Calculated properties

Q: What does HSE give for Pb6SiS8 (F-43m, #216)?
A: The electron effective mass m* is 0.46 m₀.

Q: What does SCAN give for Be3HgS4 (P-43m, #215) (lattice parameters set to Be3HgSe4 values)?
A: The electron effective mass m* is 0.21 m₀.

Task: estimate the rVV10 result for β-KrF2 (P42/mnm, #136) (remark: doubtful).
Answer: electron effective mass m* 1.04 m₀

Task: estimate the LDA result for MgAg2SnS4 (P-42m, #111).
Answer: electron effective mass m* 0.14 m₀

Q: What does TASK give for MgCdZnSe3 (P63mc, #186) (external pressure of 6 GPa)?
A: The electron effective mass m* is 0.19 m₀.

Q: What does HSE give for BaBe2ZnB2O6F2 (P-3, #147) (external pressure of 8 GPa)?
A: The electron effective mass m* is 0.62 m₀.

Q: What does LDA give for AgZnNbO4 (I-4, #82) (+1.5% (001) biaxial strain, out-of-plane dimension fixed)?
A: The electron effective mass m* is 0.65 m₀.

Task: estimate the mTASK result for C14H20MnN2S10 (P-1, #2) (remark: doubtful).
Answer: electron effective mass m* 3.67 m₀

Task: estimate the GGA-PBEsol result for Sr3CaZr4O12 (P-42m).
Answer: electron effective mass m* 0.76 m₀

Q: What does optPBE-vdW give for Pb2CdSnSe4 (P3m1, #156)?
A: The electron effective mass m* is 0.42 m₀.

Q: What does r2SCAN+D3(BJ) give for K2TlPO4 (Imm2) (-1.5% biaxial strain in the (001) plane) (remark: doubtful)?
A: The electron effective mass m* is 1.11 m₀.

Q: What does r2SCAN+rVV10 give for ordered Sn0.5Ge0.5Se (Pmn21, #31) (uniaxial [100] strain of -0.5%)?
A: The electron effective mass m* is 0.32 m₀.